a-HfO2 with an OH site density of 6.7 sites/nm², ZrCl4 adsorbed on a full inhibitor layer of butanethiol (bound by BuSH + OH* → C4H9S* + H2O; 3.3 per nm²), in-plane cell area 1.19 nm² by transition-state theory on optB88-vdW//r²SCAN+rVV10 (remark: not checked against measurements; one patch of a glass that a learned potential made; with estimated vibrations) → E_a(molecular desorption, 250 °C) in the Arrhenius rate law 1.56 eV, log10[k_des,mol (s⁻¹)] at 150 °C 0.5, log10[k_des,mol (s⁻¹)] at 250 °C 4.1, log10[k_des,mol (s⁻¹)] at 350 °C 6.5
a-SiO2 with an OH site density of 4.1 sites/nm², reaction O-[C6H15Si]* + HfCl4 → O-HfCl3* + [C6H15Si]Cl at a full inhibitor layer of (tert-butyl)(dimethylamino)dimethylsilane (bound by SiMe2(tBu)(NMe2) + H* → SiC6H15* + C2H7N; 2.1 per nm²), 1.45 nm² supercell, gas pressure 10 Pa by transition-state theory on r²SCAN+rVV10 (remark: not checked against measurements; one patch of a glass that a learned potential made; the slab has a lower form; with estimated vibrations) → log10 A (s⁻¹), reaction from the adsorbed state, 250 °C 13.1, common logarithm of the forward reaction rate coefficient (per second, from the adsorbed state) at 250 °C -10.4
pristine (100) surface of TiN, reaction C12H28NSi* + H2 → SiMe2(nOct)(NMe2) + H* at a full inhibitor layer of (dimethylamino)dimethyl(octyl)silane (bound by SiMe2(nOct)(NMe2) → SiC12H28N* + ½ H2; 1.1 per nm²), in-plane cell area 1.78 nm² by optB88-vdW//r²SCAN+rVV10 (remark: r2SCAN+rVV10 missed its lab check on layers' densities and losses; the reference surface relaxed to a lower form) → ΔE_r for forming the adsorbed products from the non-interacting reactants -0.47 eV, overall reaction energy, separated reactants to separated products 1.89 eV, desorption energy of the gaseous by-product 2.36 eV
pristine W(110), MoOCl4 adsorbed on a full inhibitor layer of aniline (bound by aniline → C6H6N* + ½ H2; 2.7 per nm²), 1.48 nm² supercell, gas pressure 10 Pa by transition-state theory on rev-vdW-DF2//r²SCAN+rVV10 (remark: not checked against measurements; the inhibitors move aside, over an unknown barrier; with estimated vibrations) → log10 θ_mol,eq (fractional, non-reactive) at 400 °C 0.0
pristine Ru(10-10), reaction Hf(NMe2)4 → Hf(NMe2)3* + NMe2* (Hf(NMe2)4 = tetrakis(dimethylamido)hafnium), 0.92 nm² supercell, gas pressure 10 Pa by transition-state theory on r²SCAN+rVV10 (remark: this method missed its lab check on sticking probabilities; crowded by its periodic images; its electronic state is in doubt; r2SCAN+rVV10's magnetism here may be an artefact; with estimated vibrations) → log10 A (s⁻¹), reaction from the adsorbed state, 250 °C 12.9, common logarithm of the forward reaction rate coefficient (per second, from the adsorbed state) at 250 °C 7.3